Computed values

Calculations on monoclinic K6Gd4O9 (#10) (species: O2) with DFT-r2SCAN yield an exothermicity of the O2 uptake reaction of 2.44 eV per molecule and a first-step gravimetric O2 capacity of 1.6 %.

With DFT-r2SCAN, we obtain for monoclinic ordered Cs0.5Rb1.5ZnO2 (#8) (species: O2) an exothermicity of the O2 uptake reaction of 1.70 eV per molecule and a first-step gravimetric O2 capacity of 1.4 %.